DFT results

Calculations on trigonal NiO6SrW (P312) with r2SCAN+U yield a density ρ of 6.00 g/cm³ and an energy relative to the most stable decomposition products of 122 meV atom⁻¹.
With r²SCAN, we obtain for ZrTiAgZn (F-43m) a density ρ of 7.14 g/cm³, an energy relative to the most stable decomposition products of 113 meV atom⁻¹, a cohesive energy per atom of 3.76 eV/atom and a density of states at the Fermi level of 0.66 per eV per atom.
Calculations on tetragonal AuMn2 (I4/mmm) with r²SCAN yield a density ρ of 10.88 g/cm³, a cohesive energy per atom of 3.64 eV/atom and a density of states at the Fermi level of 0.245 per eV per atom.
With r²SCAN, we obtain for orthorhombic Al2CaLa (Amm2) a density ρ of 3.29 g/cm³, an energy relative to the most stable decomposition products of 73 meV atom⁻¹, a cohesive energy per atom of 3.63 eV/atom and a density of states at the Fermi level of 0.85 per eV per atom.
With r²SCAN, we obtain for Mg2TaO3(BO3) (Cmcm) a density ρ of 5.37 g/cm³, an energy relative to the most stable decomposition products of 104 meV atom⁻¹ and a cohesive energy per atom of 6.36 eV/atom.
Calculations on LaMoN3 (Pna21) with r²SCAN yield a density ρ of 7.01 g/cm³, an energy relative to the most stable decomposition products of 8 meV atom⁻¹ and a cohesive energy per atom of 5.88 eV/atom.
Calculations on cubic F3FeNe (Pm-3m) with r2SCAN+U yield a density ρ of 3.78 g/cm³ and an energy relative to the most stable decomposition products of 23 meV atom⁻¹.
With r²SCAN, we obtain for Rb4RhO5 (I4) a density ρ of 4.08 g/cm³, an energy relative to the most stable decomposition products of 17 meV atom⁻¹ and a cohesive energy per atom of 3.46 eV/atom.
With r2SCAN+D4, we obtain for orthorhombic tungstia (WO3) (Pna2_1) a density ρ of 7.31 g/cm³. Measurements on WO3 (P21/c) find a density of 7.16 g/cm³.
With optB86b-vdW, we obtain for rhombohedral ErInNa2Te4 (R-3m) a density ρ of 5.72 g/cm³.
Calculations on monoclinic Cs3F6Mo (P2_1/c) with PBE yield a density ρ of 4.34 g/cm³, an energy relative to the most stable decomposition products of 8 meV atom⁻¹ and a cohesive energy per atom of 4.16 eV/atom.
With r²SCAN, we obtain for tetragonal ORa2Se (P4/nmm) a density ρ of 7.00 g/cm³, an energy relative to the most stable decomposition products of 27 meV atom⁻¹ and a cohesive energy per atom of 4.43 eV/atom.
With r²SCAN, we obtain for orthorhombic AgAsCs2 (Cmcm) a density ρ of 5.04 g/cm³, an energy relative to the most stable decomposition products of -44 meV atom⁻¹ and a cohesive energy per atom of 2.26 eV/atom.
Calculations on Cu3PtTe2I3 (P3m1) with r2SCAN+rVV10 yield a density ρ of 7.07 g/cm³, an energy relative to the most stable decomposition products of 18 meV atom⁻¹ and a cohesive energy per atom of 3.35 eV/atom.
With r2SCAN+U, we obtain for tetragonal CoF6Mn (P4/mmm) a density ρ of 3.39 g/cm³, an energy relative to the most stable decomposition products of 73 meV atom⁻¹ and a density of states at the Fermi level of 0.14 per eV per atom.
With r2SCAN+rVV10, we obtain for Mn3Rh4Sb3 (Imm2) a density ρ of 9.09 g/cm³, a cohesive energy per atom of 4.72 eV/atom and a density of states at the Fermi level of 0.373 per eV per atom.